Simulation summary

HSE06 ΔSCF on r2SCAN+rVV10 geometries gives a surface Zn atom (bonded to 3 O, and to Cl of the adsorbate; 0.1 Å below the adsorbate-free surface's top heavy atom; one of 2 alike) beside intact adsorbed HfCl4 on clean wz-ZnO(10-10) surface (at a coverage of 0.75/nm²) (remark: its lab check passed, but had no case like this; its calibration, in a metal, may not carry over) a Zn 2p3/2 BE (vs. E_vac of the adsorbate-free surface, one-point calibration to experiment) of 1027.20 eV.